Simulation summary

DFT (r2SCAN) gives grain-boundary P in fcc Cu, S11 (113)[11̄0] symmetric tilt boundary (0.85 nm² per solute atom) (remark: not checked against measurements) a free-surface segregation energy from a substitutional site in bulk Cu (negative if bound) (solute at its most stable site on either fracture surface) of -1.38 eV.

DFT (r2SCAN) gives S at the Cu/SiO₂ coincidence phase boundary, (111) plane of Cu against the O-terminated (0001) plane of α-quartz SiO₂ (areal solute density 1/0.66 nm⁻², commensurate 4:1 surface cells, θ = 0°, ε(SiO₂) = 2.8%, 2.8%) (remark: not checked against measurements; an idealized interface, with no sites tried inside the SiO2; the conductor would break within itself first; the bare oxygen-rich face may have a lower form) a free-surface segregation energy from a substitutional site in bulk Cu (negative if bound) (solute on the Cu fracture surface) of -2.80 eV.

DFT (r2SCAN) gives Zr at the Cu(111)/Ta₂N(0001) coincidence interface (trigonal Ta₂N, Ta-terminated) (areal solute density 1/0.72 nm⁻², commensurate 13:9 surface cells, θ = 13.9°, ε(Ta₂N) = -1.2%, -1.2%) (remark: not checked against measurements; an idealized interface, with no sites tried inside the Ta2N; the conductor would break within itself first) a free-surface segregation energy from a substitutional site in bulk Cu (negative if bound) (solute on the Ta2N fracture surface) of -0.53 eV.

DFT (r2SCAN) predicts that Ta at the Cu(111)/Ru(0001) coincidence interface (one solute per 0.72 nm² of interface, lattice-matched at 13:12 surface cells with a 16.1° twist, mismatch strain of -2.7% and -2.7% taken up by Ru) (remark: not checked against measurements; an idealized interface, with no sites tried inside the Ru; the conductor would break within itself first) has a free-surface segregation energy from a substitutional site in bulk Cu (negative if bound) (solute on the Cu fracture surface) of -0.28 eV.

DFT (r2SCAN) predicts that S at the coincidence interface of Cu(111) with C-terminated 3C-SiC(-1-1-1) (one solute atom per 0.72 nm², matched at 13:9 surface cells, rotated by 13.9°, SiC strained by -1.4% and -1.4%) (remark: not checked against measurements; an idealized interface, with no sites tried inside the SiC; includes a transfer of charge that parted faces wouldn't have) has a free-surface segregation energy from a substitutional site in bulk Cu (negative if bound) (solute on the SiC fracture surface) of -1.54 eV.

DFT (r2SCAN) gives tin at the coincidence-site-lattice interface between copper (111) and tantalum-terminated rock-salt TaN(111) (areal solute density 1/0.72 nm⁻², commensurate 13:9 surface cells, θ = 13.9°, ε(TaN) = -2.3%, -2.3%) (remark: not checked against measurements; an idealized interface, with no sites tried inside the TaN; the partner has distorted; the conductor would break within itself first) a free-surface segregation energy from a substitutional site in bulk Cu (negative if bound) (solute on the TaN fracture surface) of -1.78 eV.

DFT (r2SCAN) gives Bi impurity at the coincidence-matched Cu(111)/Ta(110) (bcc) heterointerface (one solute per 0.78 nm² of interface, lattice-matched at 14:10 surface cells with a 10.2° twist, mismatch strain of 3.1% and -2.7% taken up by Ta) (remark: not checked against measurements; an idealized interface, with no sites tried inside the Ta; the conductor would break within itself first) a free-surface segregation energy from a substitutional site in bulk Cu (negative if bound) (solute on the Cu fracture surface) of -2.76 eV.

DFT (r2SCAN) gives interfacial Co at coincident Cu(111)/w-AlN(0001̄) (N-terminated) (areal solute density 1/0.72 nm⁻², commensurate 13:9 surface cells, θ = 13.9°, ε(AlN) = -2.2%, -2.2%) (remark: not checked against measurements; an idealized interface, with no sites tried inside the AlN; the fracture surfaces are metastable; the conductor would break within itself first; includes a transfer of charge that parted faces wouldn't have) a free-surface segregation energy from a substitutional site in bulk Cu (negative if bound) (solute on the AlN fracture surface) of -1.63 eV.

DFT (r2SCAN) gives Mn segregant at the N-terminated Cu(111)/TiN(111) coincidence interface (areal solute density 1/0.66 nm⁻², commensurate 4:3 surface cells, θ = 30°, ε(TiN) = -2.4%, -2.4%) (remark: not checked against measurements; an idealized interface, with no sites tried inside the TiN) a free-surface segregation energy from a substitutional site in bulk Cu (negative if bound) (solute on the TiN fracture surface) of -1.75 eV.

DFT (r2SCAN) gives Ru at the Cu(111)/Ti(0001) coincidence interface (one solute per 0.66 nm² of interface, lattice-matched at 4:3 surface cells with a 30° twist, mismatch strain of -0.6% and -0.6% taken up by Ti) (remark: not checked against measurements; an idealized interface, with no sites tried inside the Ti; the conductor would break within itself first) a free-surface segregation energy from a substitutional site in bulk Cu (negative if bound) (solute on the Ti fracture surface) of -1.03 eV.

DFT (r2SCAN) gives S at the coincidence interface of Cu(111) with β-Si3N4(0001) (one solute atom per 0.50 nm², matched at 9:1 surface cells, rotated by 0°, Si3N4 strained by -0.3% and -0.3%) (remark: not checked against measurements; an idealized interface, with no sites tried inside the Si3N4; the conductor would break within itself first; the fracture surfaces are metastable; includes a transfer of charge that parted faces wouldn't have) a free-surface segregation energy from a substitutional site in bulk Cu (negative if bound) (solute on the Si3N4 fracture surface) of -1.38 eV.